compound	symmetry	method	average volume per atom [Å³/atom]
CsLuS₂	R-3m	GGA-PBEsol	27